Calculated properties

Task: estimate the PBEsol result for Y4Cu4O4SSe3 (space group P4mm).
Answer: B_0 94 GPa

Q: What does rVV10 give for Bi4Se2S (space group R-3m)?
A: The B_0 is 39 GPa.